With r²SCAN on r²SCAN+rVV10 geometries, we obtain for a C atom (in CHO2; bonded to H and 2 O) of reacted HCOOH (split into CHO2 (on Zr) and H (on O)) on hydroxylated m-ZrO₂(1̄11) slab with 4.5 bridge-bonded OH per nm² of surface (coverage 0.75 per nm²) (remark: other products may be lower) a Bader charge on C in the ground state of 1.68 e.
Calculations on diffusion of the pair of substitutional Ge and a vacancy on Si sites along the Σ5 (001) twist grain boundary in diamond-cubic Si (charge 0) with PBEsol (remark: not checked against measurements; a lower path may exist) yield a migration barrier along [1̄30] of 1.95 eV.